Simulation summary

compound; case; functional; remark; base-10 logarithm of the reaction rate in s⁻¹ per unoccupied site, starting from the gaseous reactant at 1 Torr and 25 °C; base-10 logarithm of the reaction rate in s⁻¹ per unoccupied site, starting from the gaseous reactant at 1 Torr and 250 °C; base-10 logarithm of the reaction rate in s⁻¹ per unoccupied site, starting from the gaseous reactant at 1 Torr and 600 °C; log10(k/s⁻¹) for barrier crossing from the adsorbed state at 25 °C; log10(k/s⁻¹) for barrier crossing from the adsorbed state at 250 °C
H/Si(100)-(2×1) with H-Si-Si-H dimers; etch step (*Si)2(*SiH)SiCl + H2O(g) → (*Si)2SiCl(OH) + *SiH2 (H2O breaking the Si-Si dimer bond), 1.18 nm² supercell; transition-state theory on HSE06-D3(BJ)//r²SCAN+rVV10; r2SCAN+rVV10 missed its lab check on barriers; -16.4; -8.4; -4.0; -9.9; -0.9